When H at the Σ17 [001] (530) STGB in Mo (bcc) (GB solute coverage = 1.15 atoms nm⁻²) is calculated with RPBE (remark: the same calculation in r2SCAN missed its lab check), the segregation energy from its most stable site in bulk Mo (negative if bound) (most stable site) is -0.78 eV.